Simulation summary

NH$_{3}$ adsorbed on Ru(0001) with an F precoverage of 11.8 nm⁻², supercell area of 1.02 nm²; rev-vdW-DF2; net adsorbate charge (Bader partitioning of the electron density): 0.31 e; adsorption-induced work function shift Δφ: -0.41 eV; highest adsorbate normal-mode frequency (harmonic approximation): 3395 cm^-1
SiMe3Cl adsorbed on β-Si3N4(0001) with 6.0 Si-H and 6.0 NH per nm², molecularly adsorbed at 0.67 per nm²; r2SCAN+rVV10; Bader net charge on the adsorbed molecule or its fragments: 0.00 e; shift in the local vacuum level above the surface upon adsorption: -0.37 eV
atomic Cl adsorbed on Si-terminated PtSi(011) (axes b < a < c) precovered with 5.1 F per nm², supercell area of 1.58 nm²; rev-vdW-DF2 (remark: the surface itself rearranges; the layer rearranges into a higher form than its reference, and a lower one may exist); net adsorbate charge (Bader partitioning of the electron density): -0.68 e; adsorption-induced work function shift Δφ: -0.07 eV; highest adsorbate normal-mode frequency (harmonic approximation): 355 cm^-1
atomic O adsorbed on Ir(211) precovered with 1.6 acac per nm², 1.82 nm² cell, acac: acetylacetonate; rev-vdW-DF2 (remark: the layer has a lower arrangement that the search missed; the search may have missed a lower arrangement of the layer); net adsorbate charge (Bader partitioning of the electron density): -0.76 e; adsorption-induced work function shift Δφ: 0.07 eV; highest adsorbate normal-mode frequency (harmonic approximation): 562 cm^-1
SiH$_{3}$SiH$_{2}$SiH$_{2}$ on Si-terminated tetragonal MoSi$_{2}$(112) with 2.4 (CH$_{3}$)$_{3}$CN nm⁻² preadsorbed, supercell area of 1.65 nm²; rev-vdW-DF2; net adsorbate charge (Bader partitioning of the electron density): -0.15 e; adsorption-induced work function shift Δφ: 0.30 eV; highest adsorbate normal-mode frequency (harmonic approximation): 2176 cm^-1
adsorbed SiH$_{3}$SiHSiH$_{3}$ on CoSi(100) (mixed Co/Si termination, CH$_{2}$CHCH$_{2}$ precoverage 3.4 nm⁻²), supercell area of 1.17 nm²; rev-vdW-DF2 (remark: the layer rearranges into a higher form than its reference, and a lower one may exist); net adsorbate charge (Bader partitioning of the electron density): -0.10 e; adsorption-induced work function shift Δφ: 0.37 eV; highest adsorbate normal-mode frequency (harmonic approximation): 2143 cm^-1
Sc(Me-amd)3 adsorbed on Al/Sc-terminated Al3Sc(111) precovered with 3.4 C2H5 per nm², 2.03 nm² cell, Me-amd: N,N'-dimethylacetamidinate; rev-vdW-DF2; net adsorbate charge (Bader partitioning of the electron density): -0.54 e; adsorption-induced work function shift Δφ: -0.68 eV; highest adsorbate normal-mode frequency (harmonic approximation): 3084 cm^-1
CH3CH2I adsorbed on Mo(110) precovered with 10.7 O per nm², 1.12 nm² cell; rev-vdW-DF2 (remark: the layer has a lower arrangement that the search missed); net adsorbate charge (Bader partitioning of the electron density): 0.19 e; adsorption-induced work function shift Δφ: -1.14 eV; highest adsorbate normal-mode frequency (harmonic approximation): 3077 cm^-1
SiHCl$_{3}$ on Si-terminated CoSi$_{2}$(111) with 6.3 preadsorbed CH$_{2}$CHCH$_{2}$ per nm², supercell area of 1.12 nm²; rev-vdW-DF2 (remark: the surface itself rearranges; the search may have missed a lower arrangement of the layer); net adsorbate charge (Bader partitioning of the electron density): 0.00 e; adsorption-induced work function shift Δφ: 0.22 eV; highest adsorbate normal-mode frequency (harmonic approximation): 2261 cm^-1
HfCp(NMe2)3 adsorbed on bare Cu(100), coverage 0.99 per nm², intact; r2SCAN+rVV10; Bader net charge on the adsorbed molecule or its fragments: -0.06 e; ΔWF on adsorption: -1.72 eV
SiH$_{2}$CH$_{3}$ on Si-terminated NbSi$_{2}$(10$\bar{1}$2) with 3.9 preadsorbed N(CH$_{3}$)$_{2}$ per nm², supercell area of 1.53 nm²; rev-vdW-DF2 (remark: the surface itself rearranges); net adsorbate charge (Bader partitioning of the electron density): -0.48 e; adsorption-induced work function shift Δφ: -0.09 eV; highest adsorbate normal-mode frequency (harmonic approximation): 3032 cm^-1
Al(CH$_{3}$)$_{3}$I on the Al/Cu-terminated (101) facet of the θ phase of CuAl$_{2}$; rev-vdW-DF2; net adsorbate charge (Bader partitioning of the electron density): -0.67 e; Δφ on adsorption at 1.41 nm² per adsorbate: 0.04 eV; highest adsorbate normal-mode frequency (harmonic approximation): 3020 cm^-1